abstraction reaction IrH(PF3)4 + Cl → Ir(PF3)4 + HCl in the gas phase | PW6B95-D3(BJ)//ωB97X-D3(BJ) (remark: the same calculation in ωB97M-V missed its lab check on transition metals' reaction enthalpies; strong spin-orbit coupling is left out) | molar reaction enthalpy ΔrH at T = 298 K: -93.2 kJ mol⁻¹
ligand-exchange pathway from SiBr4 + SiH2I2 to SiBr3I + SiH2BrI in the gas phase | CCSD(T)//ωB97X-D3(BJ) (remark: not checked against measurements) | molar reaction enthalpy ΔrH at T = 298 K: 1.2 kJ mol⁻¹
formation of NiH(SiHCl2)Cl2 from NiCl2 and SiH2Cl2 by gas-phase oxidative addition | r²SCAN-D4//ωB97X-D3(BJ) (remark: the same calculation in ωB97M-V missed its lab check on transition metals' reaction enthalpies; spin-contaminated; a species has a lower, rearranged form; a species is a high-lying singlet, not what would really form) | molar reaction enthalpy ΔrH at T = 298 K: 120.8 kJ mol⁻¹
abstraction reaction AlH(CH3)2 + F → Al(CH3)2 + HF in the gas phase | ωB97M-V//ωB97X-D3(BJ) | molar reaction enthalpy ΔrH at T = 298 K: -197.1 kJ mol⁻¹ | ΔrG(100 °C, 1 bar): -200.5 kJ mol⁻¹ | ΔrG(200 °C, 1 bar): -201.5 kJ mol⁻¹ | ΔrG(300 °C, 1 bar): -202.3 kJ mol⁻¹ | ΔrG(400 °C, 1 bar): -203.1 kJ mol⁻¹
gas-phase proton-transfer reaction SiCl3F + HCl → SiCl4 + HF | r²SCAN-D4//ωB97X-D3(BJ) | molar reaction enthalpy ΔrH at T = 298 K: 56.1 kJ mol⁻¹
gas-phase ligand exchange SiH(N(CH3)2)3 + GeH4 → SiH2(N(CH3)2)2 + GeH3N(CH3)2 | r²SCAN-D4//ωB97X-D3(BJ) (remark: not checked against measurements) | molar reaction enthalpy ΔrH at T = 298 K: 74.2 kJ mol⁻¹
gas-phase proton-transfer reaction ZrCl3I + HI → ZrCl2I2 + HCl | CCSD(T)//ωB97X-D3(BJ) (remark: the same calculation in ωB97M-V missed its lab check on transition metals' reaction enthalpies) | molar reaction enthalpy ΔrH at T = 298 K: 8.2 kJ mol⁻¹
ligand-exchange pathway from HfH3I + SiH4 to HfH4 + SiH3I in the gas phase | PW6B95-D3(BJ)//ωB97X-D3(BJ) (remark: not checked against measurements) | molar reaction enthalpy ΔrH at T = 298 K: 129.7 kJ mol⁻¹
gas-phase proton-transfer reaction RhCl(CO)2 + PH3 → Rh(PH2)(CO)2 + HCl | CCSD(T)//ωB97X-D3(BJ) (remark: the same calculation in ωB97M-V missed its lab check on transition metals' reaction enthalpies) | molar reaction enthalpy ΔrH at T = 298 K: 37.6 kJ mol⁻¹
formation of MoH(CH3)I4 from MoI4 and CH4 by gas-phase oxidative addition | PW6B95-D3(BJ)//ωB97X-D3(BJ) (remark: the same calculation in ωB97M-V missed its lab check on transition metals' reaction enthalpies) | molar reaction enthalpy ΔrH at T = 298 K: 195.6 kJ mol⁻¹
ligand-exchange pathway from InH2F + SiH4 to InH3 + SiH3F in the gas phase | CCSD(T)//ωB97X-D3(BJ) (remark: not checked against measurements) | molar reaction enthalpy ΔrH at T = 298 K: -47.4 kJ mol⁻¹
gas-phase proton-transfer reaction TaBr4F + HF → TaBr3F2 + HBr | r²SCAN-D4//ωB97X-D3(BJ) (remark: the same calculation in ωB97M-V missed its lab check on transition metals' reaction enthalpies) | molar reaction enthalpy ΔrH at T = 298 K: -47.3 kJ mol⁻¹